Calculated properties

Crystal & Space group & Method & Result \\
\hline
BeSnPBi & Cc & SCAN & average DOS within approximately ±0.2 eV of the Fermi level 0.021 states/eV per atom \\
Sn$_{2}$Mn$_{3}$S$_{2}$ & R-3m & PBEsol & a 5.330 Å; c 13.49 Å; crystallographic density D$_{x}$ 7.000 g/cc; mean distance to the closest neighbouring atom 2.343 Å \\